{"compound": "HfTe", "space_group": "P-6m2", "system": "(21-31) surface, ending in Hf over Te", "method": "r2SCAN", "electron work function [eV]": 3.80}
{"compound": "BaSr2O3", "space_group": "P-3m1", "system": "(10-10)-oriented surface, half a layer of BaO termination above SrO", "method": "r2SCAN", "out-of-plane displacement of outer barium atoms (positive away from the slab centre) [Å]": 0.14, "out-of-plane displacement of outer oxygen atoms (positive away from the slab centre) [Å]": -0.39}
{"compound": "HfTi3O8", "space_group": "P-1", "system": "hydrogen interstitial (H_i)", "method": "r2SCAN with HSE06 band edges", "E(0/+) - E_VBM [eV]": 3.55, "E_CBM - E(0/+) [eV]": 0.51}
{"compound": "titanium dibromide (TiBr2)", "space_group": "P-3m1", "system": "(10-11)-oriented surface, Br termination above Ti", "method": "r2SCAN+U+rVV10", "out-of-plane displacement of outer bromine atoms (positive away from the slab centre) [Å]": 0.05}
{"compound": "LuCo2Ge2", "space_group": "I4/mmm", "system": "(101) surface, ending in half a plane of Lu over Co", "method": "r2SCAN", "average surface stress (fxx + fyy)/2 (positive in tension) [N/m]": 0.3}
{"compound": "Cu4CdZnSn2S8", "space_group": "P-42m", "system": "(110) surface, ending in half a plane of Cu4S4 over CdZnSn2S4, from the bulk band edges", "method": "r2SCAN", "electron affinity [eV]": 5.09}
{"compound": "ZrRhSn", "space_group": "P-62c", "system": "(0001)-oriented surface, half a layer of Rh termination above 3 Sn and, on the other side, half a layer of Rh termination above Zr3Rh", "method": "r2SCAN", "avg. surface energy γs [J/m²]": 1.91, "mean direction-averaged surface stress (tensile positive) [N/m]": 1.2}
{"compound": "Mg2Si0.486Sn0.514", "space_group": "Fm-3m", "system": "random mixed crystal", "method": "HSE06", "calculated band gap in the presence of spin-orbit coupling [eV]": 0.39, "calculated bowing constant of the band gap [eV]": -0.43}
{"compound": "La2Ni4GaSb3", "space_group": "P-4m2", "system": "(001) surface, ending in half a plane of La over Sb", "method": "r2SCAN", "electron work function [eV]": 2.73}
{"compound": "CsAgF3", "space_group": "I4/mcm", "system": "(110)-oriented surface, half a layer of Cs termination above F, from the bulk band edges", "method": "r2SCAN", "IP [eV]": 4.78}
{"compound": "antiperovskite Dy3InN", "system": "(100)-oriented surface, DyIn termination above Dy2N and, on the other side, Dy2N termination above DyIn", "method": "r2SCAN", "avg. surface energy γs [J/m²]": 1.22, "mean direction-averaged surface stress (tensile positive) [N/m]": 1.7}
{"compound": "Cu2HgSiTe3S", "space_group": "Cm", "system": "Cu vacancy, in the growth that favours it most", "method": "r2SCAN+rVV10 with HSE06 band edges", "formation energy E_f of the defect with charge 0 for a Fermi level at the top of the valence band [eV]": 0.48, "formation energy E_f of the defect with charge -1 for a Fermi level at the top of the valence band [eV]": 0.50}